Simulation summary

r2SCAN + T-matrix and Boltzmann transport run on gallium(III) nitride (GaN), W incorporated on the Ga sublattice (WGa), defect charge +3, conc. 1E20 cm-3, w/o free-carrier scattering, directional avg. (remark: this method missed its lab check on dopants that give free carriers; the defect's scattering is probably a little low) finished: κ_lat(200 K) = 127 W/m-K, κ_lat(400 K) = 70.1 W/m-K, κ_lat(600 K) = 51.5 W/m-K
r2SCAN + T-matrix and Boltzmann transport run on alpha-Al2O3 (R-3c), P on O's site, charge -1, no free-carrier scattering, 1e20 defects/cm³, averaged over directions (remark: this method missed its lab check on dopants that give free carriers; the defect's scattering is probably a little low) finished: κ_lat(200 K) = 48.1 W/m-K, κ_lat(400 K) = 21.6 W/m-K, κ_lat(600 K) = 14.8 W/m-K
r2SCAN + T-matrix and Boltzmann transport run on gallium(III) arsenide (GaAs), vanadium incorporated on the Ga sublattice, neutral defect with 2 unpaired electrons, concentration 1 × 10²⁰ cm⁻³ (remark: this method missed its lab check; leaves out scattering by the defect's spin or reorientation) finished: κ_lat(200 K) = 49.6 W/m-K, κ_lat(400 K) = 25.5 W/m-K, κ_lat(600 K) = 16.8 W/m-K
HSE06 (partly with r2SCAN force constants) + T-matrix and Boltzmann transport run on c-boron nitride, Na incorporated on the B sublattice (NaB), charge -2, defect conc. 1E20 cm-3, w/o free-carrier scattering (remark: the same calculation in r2SCAN missed its lab check on dopants that give free carriers; the defect's scattering is probably a little low) finished: κ_lat(200 K) = 639 W/m-K, κ_lat(400 K) = 310 W/m-K, κ_lat(600 K) = 259 W/m-K
PBEsol (partly with r2SCAN force constants) + T-matrix and Boltzmann transport run on ZnInGaO4 (R3m), Co on In's site, ordered model, neutral, 1e20 defects/cm³, averaged over directions (remark: the same calculation in r2SCAN missed its lab check; the real, disordered material conducts heat much less well) finished: κ_lat(200 K) = 36.1 W/m-K, κ_lat(400 K) = 15.3 W/m-K, κ_lat(600 K) = 9.63 W/m-K
HSE06 (partly with r2SCAN force constants) + T-matrix and Boltzmann transport run on beta-trisilicon tetranitride, O at an interstitial site (O_i), neutral defects, 1 × 10²⁰ cm⁻³, directionally averaged (remark: the same calculation in r2SCAN missed its lab check; this method makes the pure crystal's conductivity far too high) finished: κ_lat(200 K) = 212 W/m-K, κ_lat(400 K) = 98.7 W/m-K, κ_lat(600 K) = 65.0 W/m-K
PBEsol (partly with r2SCAN force constants) + T-matrix and Boltzmann transport run on rutile germanium oxide (P4_2/mnm), P incorporated on the Ge sublattice (PGe), defect charge +1, conc. 1E20 cm-3, w/o free-carrier scattering, directional avg. (remark: the same calculation in r2SCAN missed its lab check on dopants that give free carriers; the defect's scattering is probably a little low) finished: κ_lat(200 K) = 65.1 W/m-K, κ_lat(400 K) = 28.7 W/m-K, κ_lat(600 K) = 18.5 W/m-K
HSE06 (partly with r2SCAN force constants) + T-matrix and Boltzmann transport run on cubic boron monoarsenide, P incorporated on the B sublattice (PB), charge state +1, 1 unpaired electron, free-carrier scattering neglected, defect concentration 1 × 10²⁰ cm⁻³ (remark: the same calculation in r2SCAN missed its lab check on dopants that give free carriers; leaves out scattering by the defect's spin or reorientation; rough, as its electronic state depends on the k-points) finished: κ_lat(200 K) = 141 W/m-K, κ_lat(400 K) = 109 W/m-K, κ_lat(600 K) = 92.3 W/m-K
HSE06 (partly with r2SCAN force constants) + T-matrix and Boltzmann transport run on zinc-blende Ge0.5Si0.5, In incorporated on the Ge sublattice (InGe), modeled as ordered, q = -1 defects at 1E20/cm³, no phonon scattering by electrons or holes (remark: the same calculation in r2SCAN missed its lab check on dopants that give free carriers; the real, disordered material conducts heat much less well) finished: κ_lat(200 K) = 91.9 W/m-K, κ_lat(400 K) = 50.6 W/m-K, κ_lat(600 K) = 37.0 W/m-K
PBEsol (partly with r2SCAN force constants) + T-matrix and Boltzmann transport run on zinc-blende BP (F-43m), Y on B's site, neutral, Y relaxed off the site, 1e20 defects/cm³ (remark: the same calculation in r2SCAN missed its lab check; may not be converged in the phonon mesh; from a small supercell, whose images affect the defect strongly) finished: κ_lat(200 K) = 153 W/m-K, κ_lat(400 K) = 88.2 W/m-K, κ_lat(600 K) = 68.4 W/m-K
r2SCAN + T-matrix and Boltzmann transport run on elemental silicon (Si), substitutional vanadium impurity, q = -1, S = 2/2, without phonon–carrier scattering, n_def = 1×10²⁰ cm⁻³ (remark: this method missed its lab check on dopants that give free carriers; leaves out scattering by the defect's spin or reorientation) finished: κ_lat(200 K) = 127 W/m-K, κ_lat(400 K) = 65.9 W/m-K, κ_lat(600 K) = 45.7 W/m-K
HSE06 (partly with r2SCAN force constants) + T-matrix and Boltzmann transport run on 4H-SiC (P63mc), vacancy on Si's site, 4H polytype, hexagonal (h) Si site, charge +2, no free-carrier scattering, 1e20 defects/cm³, averaged over directions (remark: the same calculation in r2SCAN missed its lab check on dopants that give free carriers; the defect's scattering is probably a little low; the change in the bonds probably reaches beyond the atoms calculated; from a small supercell, whose images affect the defect strongly; a lower structure may have been missed; this charge state may not be the stable one) finished: κ_lat(200 K) = 201 W/m-K, κ_lat(400 K) = 106 W/m-K, κ_lat(600 K) = 77.5 W/m-K
PBEsol (partly with r2SCAN force constants) + T-matrix and Boltzmann transport run on rutile stannic oxide (P4_2/mnm), C incorporated on the Sn sublattice (CSn), uncharged, C shifted off its lattice site, akin to an interstitial next to a vacancy, 1E20 defects per cm³, mean over directions (remark: the same calculation in r2SCAN missed its lab check) finished: κ_lat(200 K) = 27.0 W/m-K, κ_lat(400 K) = 16.2 W/m-K, κ_lat(600 K) = 11.7 W/m-K
HSE06 (partly with r2SCAN force constants) + T-matrix and Boltzmann transport run on zinc-blende InP (F-43m), interstitial Cu, charge +1, no free-carrier scattering, 1e20 defects/cm³ (remark: the same calculation in r2SCAN missed its lab check on dopants that give free carriers; the defect's scattering is probably a little low; rough, as it relaxed to another structure than r2SCAN's; that move may be an artifact of one k-point) finished: κ_lat(200 K) = 40.1 W/m-K, κ_lat(400 K) = 21.7 W/m-K, κ_lat(600 K) = 14.9 W/m-K
r2SCAN + T-matrix and Boltzmann transport run on monoclinic hafnium dioxide, C incorporated on the Hf sublattice (CHf), q = -4, C relaxed off-site to a vacancy–interstitial-like geometry, no electron–phonon scattering, defect density 1e20 cm⁻³, isotropic average (remark: this method missed its lab check on dopants that give free carriers; the defect's scattering is probably a little low; the host's anharmonic force constants fit less well than usual) finished: κ_lat(200 K) = 11.3 W/m-K, κ_lat(400 K) = 6.89 W/m-K, κ_lat(600 K) = 5.13 W/m-K
PBEsol (partly with r2SCAN force constants) + T-matrix and Boltzmann transport run on aluminium arsenide (AlAs), O incorporated on the As sublattice (OAs), 1E20 defects/cm3 of charge -1, O relaxes away from the ideal site, phonon scattering by carriers not included (remark: the same calculation in r2SCAN missed its lab check on dopants that give free carriers; the defect's scattering is probably a little low) finished: κ_lat(200 K) = 36.8 W/m-K, κ_lat(400 K) = 22.2 W/m-K, κ_lat(600 K) = 16.2 W/m-K
PBEsol (partly with r2SCAN force constants) + Boltzmann transport (3- and 4-phonon and isotope scattering) run on gallium(III) antimonide (GaSb) (remark: the host's gap nearly or wholly closes in this functional; only informally compared with measurements) finished: κ_lat(200 K) = 50.5 W/m-K, κ_lat(300 K) = 29.9 W/m-K, κ_lat(400 K) = 20.5 W/m-K, κ_lat(600 K) = 11.9 W/m-K [measured: thermal conductivity 0.35 W/(cm K) (zincblende, 300 K)]
r2SCAN + T-matrix and Boltzmann transport run on alpha-gallia, In incorporated on the Ga sublattice (InGa), neutral defects, 1 × 10²⁰ cm⁻³, directionally averaged (remark: this method missed its lab check) finished: κ_lat(200 K) = 25.8 W/m-K, κ_lat(400 K) = 11.3 W/m-K, κ_lat(600 K) = 7.35 W/m-K
PBEsol (partly with r2SCAN force constants) + T-matrix and Boltzmann transport run on aluminium nitride (AlN), Li incorporated on the Al sublattice (LiAl), defect conc. 1E20/cm³, zero charge, 2 unpaired e⁻, directional avg. (remark: the same calculation in r2SCAN missed its lab check; leaves out scattering by the defect's spin or reorientation; the change in the bonds probably reaches beyond the atoms calculated; rough, as its electronic state depends on the k-points; sensitive to a small gap between the defect's levels) finished: κ_lat(200 K) = 181 W/m-K, κ_lat(400 K) = 102 W/m-K, κ_lat(600 K) = 74.1 W/m-K
r2SCAN + T-matrix and Boltzmann transport run on aluminium antimonide (AlSb), P incorporated on the Sb sublattice (PSb), neutral defects at 1e20 cm⁻³ (remark: this method missed its lab check) finished: κ_lat(200 K) = 43.2 W/m-K, κ_lat(400 K) = 24.1 W/m-K, κ_lat(600 K) = 16.8 W/m-K
r2SCAN + T-matrix and Boltzmann transport run on carbon (C) (Fd-3m), substitutional Cl impurity (ClC), q = -1, S = 2/2, without phonon–carrier scattering, n_def = 1×10²⁰ cm⁻³ (remark: this method missed its lab check on dopants that give free carriers; leaves out scattering by the defect's spin or reorientation) finished: κ_lat(200 K) = 1160 W/m-K, κ_lat(400 K) = 450 W/m-K, κ_lat(600 K) = 372 W/m-K
r2SCAN + T-matrix and Boltzmann transport run on indium(III) arsenide (InAs), arsenic vacancies, charge +3, defect conc. 1E20 cm-3, w/o free-carrier scattering (remark: this method missed its lab check on dopants that give free carriers; the defect's scattering is probably a little low; the host's gap nearly or wholly closes in this functional; a lower structure may have been missed; this charge state may not be the stable one) finished: κ_lat(200 K) = 10.9 W/m-K, κ_lat(400 K) = 6.69 W/m-K, κ_lat(600 K) = 4.90 W/m-K
PBEsol (partly with r2SCAN force constants) + T-matrix and Boltzmann transport run on diamond-cubic Ge (Fd-3m), Cd on Ge's site, charge -2, no free-carrier scattering, 1e20 defects/cm³ (remark: the same calculation in r2SCAN missed its lab check on dopants that give free carriers; the host's gap nearly or wholly closes in this functional; sensitive to a small gap between the defect's levels) finished: κ_lat(200 K) = 43.0 W/m-K, κ_lat(400 K) = 23.6 W/m-K, κ_lat(600 K) = 16.1 W/m-K
r2SCAN + T-matrix and Boltzmann transport run on zinc(II) oxide (ZnO), Al incorporated on the Zn sublattice (AlZn), defect charge +1, conc. 1E20 cm-3, w/o free-carrier scattering, directional avg. (remark: this method missed its lab check on dopants that give free carriers; the defect's scattering is probably a little low) finished: κ_lat(200 K) = 62.8 W/m-K, κ_lat(400 K) = 28.8 W/m-K, κ_lat(600 K) = 18.0 W/m-K